Simulation summary

Within DFT-r2SCAN, PtB (space group I4/mmm) is found to have an elastic tensor component C<sub>11</sub> of 326 GPa, an elastic tensor component C<sub>12</sub> of 265 GPa, an elastic tensor component C<sub>13</sub> of 121 GPa, an elastic tensor component C<sub>33</sub> of 239 GPa, an elastic tensor component C<sub>44</sub> of 60.5 GPa and an elastic tensor component C<sub>66</sub> of 210 GPa.
Within DFT-r2SCAN, MgTaF6 (space group P-1) is found to have an elastic tensor component C<sub>24</sub> of 22.5 GPa, an elastic tensor component C<sub>25</sub> of -1.3 GPa, an elastic tensor component C<sub>26</sub> of -1.7 GPa, an elastic tensor component C<sub>34</sub> of 2.4 GPa, an elastic tensor component C<sub>35</sub> of -11.8 GPa and an elastic tensor component C<sub>36</sub> of 4.2 GPa.